With GW (G0W0@HSE06), we obtain for 4H-SiC (P63mc) (external pressure of 15 GPa) a theoretical lowest direct bandgap of 4.748 eV. Experimentally, SiC (3C, F-43m) at ambient pressure has a smallest direct gap of 6.0 eV (298 K).

Calculations on In4SeS3 (Cm) ((100) in-plane biaxial strain of +0.5%) with r²SCAN50 yield a theoretical lowest direct bandgap of 3.580 eV.

With AM05, we obtain for AlGaSb2O8 (P2) (+0.5% biaxial strain in the (001) plane) a theoretical lowest direct bandgap of 1.913 eV.

Calculations on SnPbScI7 (Cm) with HSEsol yield a theoretical lowest direct bandgap of 2.543 eV.

With GW (G0W0@HSE06), we obtain for BaTa2As2O11 (R-3m) (biaxially strained by +2.4% in the (11-20) plane, cell otherwise fixed) a theoretical lowest direct bandgap of 5.157 eV.

Calculations on Cs4Cu4Te3Se (Cm) (-1.5% strain applied along the [100] axis) with DD-r²SCANH yield a theoretical lowest direct bandgap of 3.364 eV.

With HSE06 hybrid DFT, we obtain for La3As2P (P-3m1) (remark: doubtful: the gap is so narrow that the bands may be crossed or inverted) a theoretical lowest direct bandgap of 0.471 eV.

With DD-r²SCANH+SOC, we obtain for KNaCdS2 (I-4m2) a theoretical lowest direct bandgap of 3.338 eV.